Calculated properties

VMnB4 (Pmmm)
functional: PBE
lattice constant a: 2.999 Å
lattice constant b: 3.005 Å
lattice constant c: 5.159 Å
density: 5.326 g/cm³
mean distance to the nearest neighbour: 1.904 Å
shortest distance from Mn to its first shell of neighbours: 2.276 Å